Computed values

Q: What does DFT-r2SCAN give for Sn₈CuSr₄ [No. 25]?
A: The Vzz(Cu) is -1.53 ×10²¹ V/m², the EFG asymmetry (Cu) is 0.24, the modulus of the copper nuclear quadrupole coupling e²Qq/h is 8.15 MHz and the highest ν_NQR(Cu) is 4.11 MHz.

Q: What does DFT-r2SCAN give for SnCaN₂ [No. 122]?
A: The Vzz(N) is 3.77 ×10²¹ V/m², the EFG asymmetry (N) is 0.84, the modulus of the nitrogen nuclear quadrupole coupling e²Qq/h is 1.86 MHz and the highest ν_NQR(N) is 1.79 MHz.